Simulation summary

r²SCAN run on Br6 Mg1 Sn1 in R-3, under biaxial strain of -1.5% in the (0001) plane finished: lowest q = 0 optical phonon frequency ν_opt (minus sign if imaginary) = 55.90 cm-1, average ε∞ = 4.501, n∞ (orientational average) = 2.122
rVV10 run on cubic germanium(II) selenide finished: highest Γ-point phonon frequency of the simulation cell = 98.65 cm-1
r²SCAN+D3(BJ) run on Al1 Ca1 Sr1 in P4/nmm finished: atomic volume = 35.2 Å³/atom
r²SCAN run on B3 P2 Sb1 in P3m1, under biaxial strain of +1% in the (0001) plane finished: relative change in the (0001) interplanar spacing = -0.215 %
r²SCAN run on Mg3 S1 Te2 in P-3m1 finished: atomic volume = 23.3 Å³/atom
PET-OMat-S (machine-learned potential) run on Ca2CuPtN in P4/mmm finished: atomic volume = 18.0 Å³/atom
GAM run on Ag1 C1 Nb2 in R-3m (remark: without LO-TO splitting) finished: maximum zone-center phonon frequency (no LO-TO splitting) = 622 cm-1
PET-OMat-S (machine-learned potential) run on Ca1 In2 Ni3 in P6/mmm finished: stiffness matrix element C44 = 48.63 GPa, Voigt-Reuss-Hill Poisson ratio ν_VRH = 0.277, speed of sound (longitudinal, polycrystalline) = 4.684 km/s, speed of sound (shear waves, polycrystal) = 2.601 km/s, Debye temperature (elastic) = 329.2 K
MACE-MPA-0 (machine-learned potential) run on La1 N1 Sn1 in P4/nmm finished: atomic volume = 28.6 Å³/atom
HSE06+BSE run on strontium tin oxide in R-3c finished: n at 589 nm including e–h interaction = 2.073
r²SCAN run on Hf4 Hg1 Pt4 Zn3 in P-1 finished: E_f = -0.85 eV per atom
r²SCAN run on Ge1 Na1 Sb1 in P63mc, under biaxial strain of +2% in the (0001) plane finished: lowest q = 0 optical phonon frequency ν_opt (minus sign if imaginary) = 33.46 cm-1